Simulation summary

PET-MAD, harmonic, on a structure that the potential relaxed and DFT didn't predicts that K2CrO4 [Pnma] (remark: without LO-TO splitting) has a highest phonon wavenumber at q = 0 (without LO–TO splitting) of 958 cm-1.